Computed values

With PET-OMat-S (machine-learned potential), we obtain for Zr substituting for Y (next to 2 Al and 6 Zn) in Y4Zn3Al (Pmmm) (1 in 16) a substitution energy E_sub of 0.43 eV.
With DFT-PBEsol, we obtain for As_{Se} (5-fold site) in MnSe (Amm2, no. 38) (1-in-12 replacement) (remark: doubtful) a substitution energy E_sub of 0.92 eV.
With rVV10, we obtain for Nb substituting for Ti in Hf4TiS10 (P-3m1) (1 in 4) (remark: doubtful) a substitution energy E_sub of 0.93 eV.
Calculations on Sr_{Ca} (site 1 of 3) in breyite (CaSiO3) (1-in-6 replacement) with DFT-r2SCAN yield a substitution energy E_sub of 0.24 eV.
With vdW-DF2, we obtain for Mn substituting for Cu in 3R β-CuCNS (R3m) (1 in 8) (remark: doubtful: it includes the strain energy of another functional's geometry) a substitution energy E_sub of 0.70 eV.
With DFT-PBEsol, we obtain for Ga_{Si} in Mg2SiTe4 (I-42m, no. 121) (1-in-8 replacement) a substitution energy E_sub of 0.25 eV.
With DFT-HSE06, we obtain for Ta substituting for Ge in chalcopyrite ZnGeAs2 (I-42d) (1 in 8) (remark: doubtful: it includes the strain energy of another functional's geometry) a substitution energy E_sub of 1.17 eV.
Calculations on O_{Se} in orthorhombic GeSe (1-in-16 replacement) with DFT (LDA) yield a substitution energy E_sub of -1.54 eV.
Calculations on Ru substituting for Rh (site 1 of 2) in La8Rh5Co (I-4) (1 in 10) with DFT (LDA) (remark: doubtful: it includes the strain energy of another functional's geometry) yield a substitution energy E_sub of 1.17 eV.
With vdW-DF-cx, we obtain for C_{N} (site 4 of 4) in ordered Ga0.75Al0.25N (R3m, no. 160) (1-in-16 replacement) (remark: doubtful: it includes the strain energy of another functional's geometry) a substitution energy E_sub of 4.49 eV.
With r2SCAN+D3(BJ)-ATM, we obtain for Sb_{Te} in PtK2Te2 (C2/m, no. 12) (1-in-14 replacement) (remark: doubtful: it includes the strain energy of another functional's geometry) a substitution energy E_sub of 1.31 eV.
Calculations on B substituting for Zn (site 3 of 5) in CdZn5S3Se3 (Cm) (1 in 15) with DFT-PBEsol (remark: doubtful) yield a substitution energy E_sub of 3.06 eV.